Calculated properties

compound & case & functional & remark & result \\
\hline
reaction [TiO(C3H2O4)(OH)2]²⁻ + C3H4O4 ⇌ [Ti(C3H2O4)2(OH)2]²⁻ + H2O in aqueous solution & ligand, in any protonation state: malonate & PBE0-D3(BJ)/SMD//B3LYP-D4 with 12 explicit outer waters & not checked against measurements, and ωB97M-V/SMD's mean absolute error on binding constants is 2.5 log units & log10 equilibrium constant (25 °C) 9.7 \\
the aqueous equilibrium [WO4]²⁻ + C2H4O3 ⇌ [WO2(C2H2O3)(OH)2]²⁻ & ligand, in any protonation state: glycolate & r2SCAN-D4/SMD//B3LYP-D4 with no outer waters & not checked against measurements, and ωB97M-V/SMD's mean absolute error on binding constants is 9.3 log units & log10 equilibrium constant (25 °C) 5.6 \\
the aqueous equilibrium [Hf(OH)2(H2O)6]²⁺ + C2H5NO2 ⇌ [Hf(C2H4NO2)(OH)(H2O)4]²⁺ + 3 H2O & ligand, in any protonation state: acetohydroxamate & ωB97M-V/SMD//B3LYP-D4 with 12 explicit outer waters plus a DLPNO-CCSD(T) correction found without them & not checked against measurements, and ωB97M-V/SMD's mean absolute error on binding constants is 2.5 log units & log10 equilibrium constant (25 °C) 10.6 \\
complexation reaction [MoO(OH)3(H2O)] + C2H2O4 ⇌ [MoO(C2O4)(OH)(H2O)2] + H2O in aqueous medium & ligand, in any protonation state: oxalate & r2SCAN-D4/SMD//B3LYP-D4 with no outer waters & not checked against measurements, and ωB97M-V/SMD's mean absolute error on binding constants is 9.3 log units & log10 equilibrium constant (25 °C) 7.8 \\
the aqueous equilibrium [Ti(H3SiO4)(OH)5]²⁻ + H4SiO4 ⇌ [TiO(H3SiO4)2(OH)2]²⁻ + 2 H2O & ligand, in any protonation state: silicate & PBE0-D3(BJ)/SMD//B3LYP-D4 with no outer waters & not checked against measurements, and ωB97M-V/SMD's mean absolute error on binding constants is 9.3 log units & log10 equilibrium constant (25 °C) 9.5 \\
the aqueous equilibrium [Sn(C6H4O2)(OH)2(H2O)2] + C6H6O2 ⇌ [Sn(C6H4O2)2(H2O)2] + 2 H2O & ligand, in any protonation state: catecholate & r2SCAN-D4/SMD//B3LYP-D4 with no outer waters & not checked against measurements, and ωB97M-V/SMD's mean absolute error on binding constants is 9.3 log units & log10 equilibrium constant (25 °C) 1.6 \\
the aqueous equilibrium [Ge(HPO4)(OH)4]²⁻ + H3PO4 ⇌ [Ge(HPO4)(H2PO4)(OH)3(H2O)]²⁻ & ligand, in any protonation state: phosphate & ωB97M-V/SMD//B3LYP-D4 with 12 explicit outer waters & not checked against measurements, and ωB97M-V/SMD's mean absolute error on binding constants is 2.5 log units & log10 equilibrium constant (25 °C) 6.3; ΔrG° at 25 °C -36.1 kJ/mol \\
reaction [Zr(OH)4(H2O)2] + C4H6O4 ⇌ [Zr(C4H4O4)(OH)2(H2O)2] + 2 H2O in aqueous solution & ligand, in any protonation state: succinate & r2SCAN-D4/SMD//B3LYP-D4 with no outer waters & not checked against measurements, and ωB97M-V/SMD's mean absolute error on binding constants is 9.3 log units & log10 equilibrium constant (25 °C) 6.3 \\
the aqueous equilibrium [TiO(OH)4]²⁻ + C6H6O3 ⇌ [TiO(C6H5O3)(OH)3]²⁻ + H2O & ligand, in any protonation state: maltolate & PBE0-D3(BJ)/SMD//B3LYP-D4 with 12 explicit outer waters & not checked against measurements, and ωB97M-V/SMD's mean absolute error on binding constants is 2.5 log units & log10 equilibrium constant (25 °C) 5.8 \\